Simulation summary

With r2SCAN+rVV10, we obtain for Sr(H2PO2)2 (strontium phosphinate) (C2/c) a density of 2.73 g/cm³, an energy above competing phases of 44 meV/atom and a cohesive energy of 4.36 eV/atom. Calculations on As4GaNa3Sr3 (P63mc) with DFT-r2SCAN yield a density of 3.86 g/cm³, an energy above competing phases of -22 meV/atom and a cohesive energy of 3.09 eV/atom. Calculations on B4Os4Th (P42/n) with DFT-r2SCAN yield a density of 14.91 g/cm³, an energy above competing phases of -46 meV/atom, a cohesive energy of 7.45 eV/atom and a states at Fermi level of 0.05 per eV per atom. With r2SCAN+rVV10, we obtain for AsIn4P3 (Amm2) a density of 4.98 g/cm³, an energy above competing phases of 4 meV/atom and a cohesive energy of 3.39 eV/atom. Calculations on BeFe2 (I4/mcm) with DFT-r2SCAN yield a density of 6.55 g/cm³, an energy above competing phases of 57 meV/atom, a cohesive energy of 4.44 eV/atom and a states at Fermi level of 0.50 per eV per atom. Calculations on IMnNaO6 (P312) with r2SCAN+U yield a density of 4.46 g/cm³ and an energy above competing phases of -39 meV/atom. With r2SCAN+D4, we obtain for C2H4O2SeS (Pc) a density of 2.46 g/cm³ and an energy above competing phases of 319 meV/atom. Calculations on Cu3Se2TaTe2 (Cmm2) with r2SCAN+rVV10 yield a density of 6.80 g/cm³, an energy above competing phases of 2 meV/atom and a cohesive energy of 4.30 eV/atom. With DFT-r2SCAN, we obtain for MgBeO2 (I-42d) a density of 3.00 g/cm³ and a cohesive energy of 5.62 eV/atom. Calculations on Ra8Bi4O17 (Cm) with DFT-r2SCAN yield a density of 8.78 g/cm³, an energy above competing phases of -3 meV/atom and a cohesive energy of 4.47 eV/atom. Experiment gives BaO2 (I4/mmm) a density of 5.43 g/cm³ (tetragonal). Calculations on tetragonal barium dioxide with DFT-r2SCAN yield a density of 5.65 g/cm³, an energy above competing phases of -208 meV/atom and a cohesive energy of 4.66 eV/atom. With DFT-r2SCAN, we obtain for CrS2Tl (R3m) a density of 6.42 g/cm³, an energy above competing phases of 10 meV/atom and a cohesive energy of 3.71 eV/atom. Calculations on MoN4Zn3 (Pmn21) with DFT-r2SCAN yield a density of 5.97 g/cm³, an energy above competing phases of -128 meV/atom and a cohesive energy of 4.01 eV/atom. With DFT-r2SCAN, we obtain for CoLiMnO4 (Imma) a density of 4.76 g/cm³, an energy above competing phases of -36 meV/atom and a cohesive energy of 4.91 eV/atom. Measurements on CaPo (Fm-3m) find a density of 6.04 g/cm³ (halite type). With DFT-r2SCAN, we obtain for rocksalt calcium polonide a density of 5.92 g/cm³, an energy above competing phases of -428 meV/atom and a cohesive energy of 3.77 eV/atom. With rev-vdW-DF2, we obtain for AsTe2 (C2/m) a density of 6.31 g/cm³, an energy above competing phases of 48 meV/atom and a states at Fermi level of 0.45 per eV per atom. With DFT-r2SCAN, we obtain for Nb3Fe8Al (P3m1) a density of 7.79 g/cm³, an energy above competing phases of 42 meV/atom, a cohesive energy of 5.09 eV/atom and a states at Fermi level of 0.76 per eV per atom. With DFT-r2SCAN, we obtain for O4RhRu (Cmmm) a density of 7.13 g/cm³, an energy above competing phases of -9 meV/atom, a cohesive energy of 4.95 eV/atom and a states at Fermi level of 0.24 per eV per atom. In experiments on Ca2Al2O5 (Ima2), the density is 3.481 g/cm³ (X-ray density). With r2SCAN+rVV10, we obtain for brownmillerite C2A a density of 3.53 g/cm³, an energy above competing phases of -4 meV/atom and a cohesive energy of 6.27 eV/atom. Experiment gives ScSb (Fm-3m) a cohesive energy of 774 kJ/mol (heats of formation). With DFT-r2SCAN, we obtain for rocksalt scandium monoantimonide (Fm-3m) a density of 5.44 g/cm³, an energy above competing phases of -209 meV/atom, a cohesive energy of 4.41 eV/atom and a states at Fermi level of 0.14 per eV per atom. With r2SCAN+U, we obtain for O4TaTi (I41md) a density of 7.09 g/cm³ and an energy above competing phases of -46 meV/atom. With DFT-r2SCAN, we obtain for Bi6MoO12 (R-3) a density of 8.75 g/cm³, an energy above competing phases of 31 meV/atom and a cohesive energy of 4.29 eV/atom. With DFT-r2SCAN, we obtain for FeMn6N2Zn (P4/mmm) a density of 6.52 g/cm³, an energy above competing phases of 8 meV/atom, a cohesive energy of 3.83 eV/atom and a states at Fermi level of 0.37 per eV per atom. Calculations on Ba2MnO4 (I4/mmm) with DFT-r2SCAN yield a density of 6.33 g/cm³.